Computed values

[HSE06] HfScIr2 intermetallic in P42/mmc (remark: doubtful: it includes the strain energy of another functional's geometry): energy relative to the ordered Fm-3m structure = 5.923 meV per atom
[mBEEF] Ni6SiGe in P4/mmm, P4/mmm order with 33% unlike pairs (remark: doubtful: it includes the strain energy of another functional's geometry): energy relative to the ordered Fm-3m structure = -6.286 meV per atom
[SOGGA] Co2MnGa intermetallic in Pm-3m (remark: doubtful: it includes the strain energy of another functional's geometry): energy relative to the ordered Fm-3m structure = 71.53 meV per atom
[BEEF-vdW] ordered Zr0.5Ti0.5Co in P42/mmc (remark: doubtful: it includes the strain energy of another functional's geometry): energy relative to the ordered Fm-3m structure = -1.040 meV per atom